| Formula | Space group | Functional | Remark | Result | lab value |
|---|---|---|---|---|---|
| Ir2ZrIn | Pmmm | DFT-r2SCAN | - | interband ε2 (3 eV) 17; interband ε2 (5 eV) 14 | - |
| Ta5Nb | Cmmm, #65 | DFT-r2SCAN | - | states at Fermi level with spin-orbit coupling 1.29 per eV per atom; cohesive energy with spin-orbit coupling 7.32 eV/atom | - |
| Eu2Ni4GeSi3 | P4mm | DFT-r2SCAN | - | field gradient Vzz (Ge) 7.57 ×10²¹ V/m²; field gradient's asymmetry (Ge) 0.01; quadrupole coupling size (Ge) 35.9 MHz; highest NQR line (Ge) 5.98 MHz | - |
| K2Ce(NO3)6 | P21/c | r²SCAN shifted to the HSE06 gap | - | refractive index at 589 nm (at 57° from c) 1.81; refractive index at 589 nm (at 25° from a) 1.85; refractive index at 589 nm (along b) 1.87 | K2Ce(NO3)6 (phase not stated): refractive index 1.717 (at 589 nm, greatest principal value) |
| Ca2Ir3AgSn4 | P-4m2, #115 | DFT-r2SCAN | - | formation energy -0.42 eV per atom | - |
| Cs2CuNiCl6 | I4/mmm, #139 | r²SCAN+U+rVV10 | - | energy above hull 48 meV/atom; density 4.04 g/cm³ | - |
| K5O2Cl | I4/mcm, #140 | DFT-r2SCAN | - | field gradient Vzz (O) -2.34 ×10²¹ V/m²; field gradient's asymmetry (O) 0.92; quadrupole coupling size (O) 1.45 MHz; highest NQR line (O) 0.389 MHz; field gradient Vzz (Cl) -0.82 ×10²¹ V/m²; field gradient's asymmetry (Cl) 0.00 | - |
| CsLiCdP2O7 | Pmc21 | DFT-r2SCAN | - | elastic constant (C11) 77.1 GPa; elastic constant (C12) 39.2 GPa; elastic constant (C13) 40.4 GPa; elastic constant (C22) 80.8 GPa; elastic constant (C23) 29.3 GPa; elastic constant (C33) 76.3 GPa | - |
| Sc2ZrZn2 | Cmcm, #63 | DFT-r2SCAN | metallic, and in good metals electrons carry most of the heat | bulk over shear modulus 2.01; longitudinal sound speed 5.15 km/s; transverse sound speed 2.82 km/s; mean sound speed 3.14 km/s; Debye temperature 347 K; minimum lattice thermal conductivity 0.83 W/(m K) | - |
| Ni4Zn3Si | P4/mmm, #123 | DFT-r2SCAN | - | reflectance (450 nm) 37 %; reflectance (550 nm) 54 %; reflectance (633 nm) 60 %; reflectance (650 nm) 61 % | - |
| AgGa4Se7 | Pmn21 | r²SCAN+rVV10 | - | electrons per atom (filled shells, Ag 4d) 9.8; band centre from the Fermi level (filled shells, Ag 4d) -3.32 eV; electrons per atom (filled shells, Ga 4s) 1.0; band centre from the Fermi level (filled shells, Ga 4s) -7.30 eV; electrons per atom (filled shells, Ga 4p) 1.7; electrons per atom (filled shells, Se 4p) 4.4 | - |
| AgAs | P212121, #19 | DFT-r2SCAN | - | plasma frequency 0.84 eV; rms Fermi velocity 3.07 ×10⁵ m/s; resistivity times mean free path 244 ×10⁻¹⁶ Ω m²; lowest plasma frequency 0.59 eV; highest plasma frequency 1.00 eV; resistivity times mean free path along best axis 169 ×10⁻¹⁶ Ω m² | - |